| formula | symmetry | case | theory | result |
|---|---|---|---|---|
| Te₄W₃ | P6₃/m, No. 176 | uniaxial [11̄00] strain of -3% | SOGGA | DOS within ~0.4 eV of EF 0.546 states/eV per atom; strain-induced change in total energy 7.286 meV atom⁻¹; σ (uniaxial, tension positive) -3.437 GPa |
| Al₆Cu₂PtRu₃ | I4mm, No. 107 | - | r2SCAN | DOS within ~0.4 eV of EF 0.285 states/eV per atom; highest Γ-point phonon frequency of the simulation cell 408.6 cm⁻¹ |
| Al₃GaSrY | R3m, No. 160 | - | r2SCAN | DOS within ~0.4 eV of EF 0.482 states/eV per atom; highest Γ-point phonon frequency of the simulation cell 338.0 cm⁻¹; ΔE_mix vs. F4̄3m SrYAl₄ and F4̄3m SrYGa₄ -7.531 meV atom⁻¹ |
| In₅Ni₆Sn | R32, No. 155 | +0.75% shear deformation between [0001] and [11̄00] | r2SCAN | DOS within ~0.4 eV of EF 0.508 states/eV per atom; strain-induced change in total energy 0.146 meV atom⁻¹; shear stress component 0.357 GPa |
| TaNbCo10 | C2/m | - | rVV10 | DOS within ~0.4 eV of EF 1.138 states/eV per atom; spin polarisation of the electronic states near the Fermi level -36.51 %; largest atomic spin magnetic moment 1.287 μ_B |
| Nb3V2 | Fmmm | - | LDA | DOS within ~0.4 eV of EF 1.494 states/eV per atom |
| Mo₄Ta | P1̄, No. 2 | - | PBEsol | DOS within ~0.4 eV of EF 0.508 states/eV per atom |
| As₂GeZn | C2, No. 5 | - | SCAN | DOS within ~0.4 eV of EF 0.070 states/eV per atom |
| ClFMg₂O₈Ru₂ | Cm, No. 8 | - | r2SCAN | DOS within ~0.4 eV of EF 0.368 states/eV per atom; spin polarisation of the electronic states near the Fermi level 86.68 %; highest Γ-point phonon frequency of the simulation cell 938.2 cm⁻¹; largest atomic spin magnetic moment 0.450 μ_B |
| In₅Pd₂Sr | Immm, No. 71 | - | r2SCAN | DOS within ~0.4 eV of EF 0.326 states/eV per atom; highest Γ-point phonon frequency of the simulation cell 211.8 cm⁻¹ |
| S₄Ti₅ | I4/m, No. 87 | - | r2SCAN | DOS within ~0.4 eV of EF 0.723 states/eV per atom |
| Ti2TaAl3 | P2/m | - | TM | DOS within ~0.4 eV of EF 0.686 states/eV per atom |